LaMgCrSnO6 [Pc] was studied in r2SCAN+U, where its quadrupole coupling size (Mg) equals 4.14 MHz, its highest NQR line (Mg) equals 1.20 MHz, its field gradient Vzz (Cr) equals 1.42 ×10²¹ V/m², its field gradient's asymmetry (Cr) equals 0.37, its quadrupole coupling size (Cr) equals 5.17 MHz and its highest NQR line (Cr) equals 2.64 MHz. SnI4 [No. 215] was studied in r2SCAN shifted to the HSE06 gap + spin-orbit coupling, where its direct absorption at 589 nm equals 3.4 per μm and its efficiency of an ideal solar cell 0.5 μm thick by direct absorption equals 29.7 %. Within r2SCAN shifted to the HSE06 gap, RuKRb2F6 [No. 12] is found to have a refractive index at 589 nm (at 47° from a) of 1.50, a refractive index at 589 nm (along b) of 1.51 and a refractive index at 589 nm (at 12° from c) of 1.51. Within r2SCAN, Mn3Ga [Fm-3m] is found to have a reflectance (450 nm) of 43 %, a reflectance (550 nm) of 35 %, a reflectance (633 nm) of 40 % and a reflectance (650 nm) of 41 %. Within r2SCAN, Sn4Cu2Rh [No. 166] is found to have a mean Bader charge (Rh) of -0.83 e, a mean Bader charge (Cu) of -0.25 e and a mean Bader charge (Sn) of 0.33 e. Within r2SCAN+rVV10, Cu2CeCs2Se4 [No. 12] is found to have a distance to the next valence band of 0.05 eV. Within r2SCAN, Pd3Pt [I4/mmm] is found to have a sizes of spin moments (with spin-orbit coupling, Pd) of 0.31 μB, a sizes of spin moments (with spin-orbit coupling, Pt) of 0.39 μB and a net spin moment (with spin-orbit coupling) of 1.27 μB per formula unit. Cu4Ni2Ca [No. 139] was studied in r2SCAN, where its field gradient Vzz (Ca) equals -0.06 ×10²¹ V/m², its field gradient's asymmetry (Ca) equals 0.00, its quadrupole coupling size (Ca) equals 0.055 MHz, its highest NQR line (Ca) equals 0.012 MHz, its field gradient Vzz (Ni) equals -0.17 ×10²¹ V/m² and its field gradient's asymmetry (Ni) equals 0.00.